First-principles data

## CoNiSi (Pnma, no. 62)
GGA-PBE results
calculated band gap: 0.0 eV

## ordered Hg0.5Mg0.25Zn0.25S (P3m1, no. 156), 1/1 SL
GGA-PBEsol results
calculated band gap: 0.5 eV